First-principles data

DFT-PBEsol gives MgVN2 in R-3m an orientation-averaged ρλ product of 8.616 10⁻¹⁶ Ω m², a ρλ perpendicular to the c-axis of 6.261 10⁻¹⁶ Ω m², a (ρλ)_c of 34.81 10⁻¹⁶ Ω m², a ν_VRH of 0.208, a polycrystalline longitudinal sound velocity of 9.859 km s⁻¹ and a transverse elastic wave velocity in the polycrystal of 5.988 km s⁻¹.
DFT-PBEsol gives IrCu2Al in I4/mmm an orientation-averaged ρλ product of 8.751 10⁻¹⁶ Ω m², a ρλ perpendicular to the c-axis of 10.07 10⁻¹⁶ Ω m², a (ρλ)_c of 6.928 10⁻¹⁶ Ω m² and a ν_VRH of 0.376.
DFT-PBEsol gives Sr2CaAl in P4/mmm an orientation-averaged ρλ product of 23.28 10⁻¹⁶ Ω m², a ρλ perpendicular to the c-axis of 22.98 10⁻¹⁶ Ω m², a (ρλ)_c of 23.88 10⁻¹⁶ Ω m², a ν_VRH of 0.222, a polycrystalline longitudinal sound velocity of 3.843 km s⁻¹ and a transverse elastic wave velocity in the polycrystal of 2.297 km s⁻¹.
DFT-PBEsol predicts that LaTaC2 in R-3m has an orientation-averaged ρλ product of 27.21 10⁻¹⁶ Ω m², a ρλ perpendicular to the c-axis of 30.65 10⁻¹⁶ Ω m², a (ρλ)_c of 22.22 10⁻¹⁶ Ω m², a ν_VRH of 0.240, a polycrystalline longitudinal sound velocity of 5.936 km s⁻¹ and a transverse elastic wave velocity in the polycrystal of 3.472 km s⁻¹.
DFT-PBEsol predicts that CaYSn2 in P4/mmm has an orientation-averaged ρλ product of 11.92 10⁻¹⁶ Ω m², a ρλ perpendicular to the c-axis of 10.37 10⁻¹⁶ Ω m², a (ρλ)_c of 17.04 10⁻¹⁶ Ω m², a ν_VRH of 0.287, a polycrystalline longitudinal sound velocity of 3.930 km s⁻¹ and a transverse elastic wave velocity in the polycrystal of 2.146 km s⁻¹.
DFT-PBEsol predicts that TiCu3In2 in P4/mmm has an orientation-averaged ρλ product of 13.98 10⁻¹⁶ Ω m², a ρλ perpendicular to the c-axis of 11.98 10⁻¹⁶ Ω m² and a (ρλ)_c of 20.99 10⁻¹⁶ Ω m².
DFT-PBEsol gives VNi2Zn in P4/mmm an orientation-averaged ρλ product of 8.625 10⁻¹⁶ Ω m², a ρλ perpendicular to the c-axis of 8.595 10⁻¹⁶ Ω m², a (ρλ)_c of 8.684 10⁻¹⁶ Ω m², a ν_VRH of 0.311, a polycrystalline longitudinal sound velocity of 6.064 km s⁻¹ and a transverse elastic wave velocity in the polycrystal of 3.179 km s⁻¹.
DFT-PBEsol predicts that MgZr2Al in I4/mmm has an orientation-averaged ρλ product of 10.70 10⁻¹⁶ Ω m², a ρλ perpendicular to the c-axis of 8.763 10⁻¹⁶ Ω m², a (ρλ)_c of 19.18 10⁻¹⁶ Ω m², a ν_VRH of 0.311, a polycrystalline longitudinal sound velocity of 5.369 km s⁻¹ and a transverse elastic wave velocity in the polycrystal of 2.810 km s⁻¹.
SG4 gives LaHfRh2 in P4/mmm an orientation-averaged ρλ product of 10.38 10⁻¹⁶ Ω m², a ρλ perpendicular to the c-axis of 10.45 10⁻¹⁶ Ω m², a (ρλ)_c of 10.23 10⁻¹⁶ Ω m², a ν_VRH of 0.381, a polycrystalline longitudinal sound velocity of 3.970 km s⁻¹ and a transverse elastic wave velocity in the polycrystal of 1.741 km s⁻¹.
DFT-PBEsol predicts that MgNi2In in P4/mmm has an orientation-averaged ρλ product of 8.131 10⁻¹⁶ Ω m², a ρλ perpendicular to the c-axis of 8.246 10⁻¹⁶ Ω m², a (ρλ)_c of 7.911 10⁻¹⁶ Ω m², a ν_VRH of 0.340, a polycrystalline longitudinal sound velocity of 4.882 km s⁻¹ and a transverse elastic wave velocity in the polycrystal of 2.402 km s⁻¹.
DFT-PBEsol gives Mg2AuAg in P4/mmm an orientation-averaged ρλ product of 9.428 10⁻¹⁶ Ω m², a ρλ perpendicular to the c-axis of 9.514 10⁻¹⁶ Ω m², a (ρλ)_c of 9.260 10⁻¹⁶ Ω m², a relative energy vs. the Fm-3m polymorph of 12.36 meV/atom, a ν_VRH of 0.328 and a polycrystalline longitudinal sound velocity of 3.882 km s⁻¹.
DFT-PBEsol predicts that Sr4Zn in Pm-3m has an orientation-averaged ρλ product of 21.23 10⁻¹⁶ Ω m², a ν_VRH of 0.363, a polycrystalline longitudinal sound velocity of 2.741 km s⁻¹, a transverse elastic wave velocity in the polycrystal of 1.271 km s⁻¹ and an elastic Debye temperature θ_D of 118.1 K.